Calculated properties

| Crystal | Space group | Method | Remark | ΔH_f [eV per atom] |
|---|---|---|---|---|
| BaMgHfZrO6 | I-4, #82 | r²SCAN | - | -3.41 |
| Si7Ge3Sn4 | Imm2 | r²SCAN | - | 0.12 |
| PbHg4Se5 | Imm2, #44 | vdW-DF2 | doubtful: it includes the strain energy of another functional's geometry | -0.12 |
| CoSb6Se2 | P-62m, #189 | PET-OMat-S (machine-learned potential) | - | 0.16 |